Formula	Space group	Case	Theory	Remark	Result
diamond cubic Si	Fd-3m	interstitial Cr, net spin 5 μB at charge +1 and 4 μB at charge 0	DD-r2SCAN	such barriers missed their lab check, and real ones can be far lower	ΔE_b for e⁻ capture (Marcus), initial charge state +1 0.03 eV
cubic diamond (C)	-	substitutional osmium, net magnetization 0 μB (q = 0), 1 μB (q = -1)	HISS	such barriers missed their lab check, and real ones can be far lower	ΔE_b for e⁻ capture (Marcus), initial charge state 0 0.02 eV
baddeleyite-type HfO2	-	barium atom occupying a hafnium lattice site, net magnetization 1 μB (q = -1), 0 μB (q = -2)	DFT (r2SCAN)	one charge is never the lowest (negative U); the host also self-traps holes; such barriers missed their lab check, and real ones can be far lower	Marcus barrier for valence-band hole capture by the -2 charge state 0.01 eV
low quartz (O2Si)	-	phosphorus-vacancy pair (P_Si–V_O), N↑ − N↓ equivalent to 0 μB at q = +3 and 1 μB at q = +2, higher-lying local minimum at q = +3	HISS	the pair isn't bound at some charges; an unsure charge correction; the carrier changes its orbital on the way; such barriers missed their lab check, and real ones can be far lower	ΔE_b for e⁻ capture (Marcus), initial charge state +3 1.99 eV; hole capture barrier E_b (classical, CCD, initial charge state q = +2) 0.37 eV; Marcus barrier for valence-band hole capture by the +2 charge state 0.36 eV
alpha-Al2O3	No. 167	gallium atom occupying an aluminum lattice site, net magnetization 1 μB (q = -1), 0 μB (q = -2)	DFT (r2SCAN)	one charge is never the lowest (negative U); from an extrapolated curve; such barriers missed their lab check, and real ones can be far lower	ΔE_b for e⁻ capture (Marcus), initial charge state -1 0.12 eV
GaInO4Zn	No. 10	vacancy-hydrogen pair (V_Ga–H_i), cation-ordered structure, total magnetic moment 0 μB for q = 0 and 1 μB for q = -1, metastable configuration at q = 0	hybrid DFT (HSE06)	one charge is never the lowest (negative U); a lower electronic state was found; one charge would lose its carrier to a band; such barriers missed their lab check, and real ones can be far lower	ΔE_b for e⁻ capture (Marcus), initial charge state 0 2.18 eV; hole capture barrier E_b (classical, CCD, initial charge state q = -1) 0.22 eV; Marcus barrier for valence-band hole capture by the -1 charge state 0.19 eV
beta-Ga2O3	No. 12	tellurium atom occupying an oxygen lattice site, O site in a shell of 3 Ga, mean radius 1.91 Å, charge states +4 and +3 with net moments of 0 μB and 1 μB respectively	DD-r2SCAN	the same atoms are lower as another defect; a lower electronic state was found; one charge is never the lowest (negative U); one vibration describes it poorly; an unsure charge correction; other motions may carry the capture; the host also self-traps holes; from an extrapolated curve; such barriers missed their lab check, and real ones can be far lower	Marcus barrier for valence-band hole capture by the +3 charge state 0.02 eV
4H-CSi	-	interstitial tungsten, net magnetization 0 μB (q = +2), 1 μB (q = +1)	DFT (r2SCAN)	such barriers missed their lab check, and real ones can be far lower	ΔE_b for e⁻ capture (Marcus), initial charge state +2 1.01 eV; hole capture barrier E_b (classical, CCD, initial charge state q = +1) 0.26 eV; Marcus barrier for valence-band hole capture by the +1 charge state 0.12 eV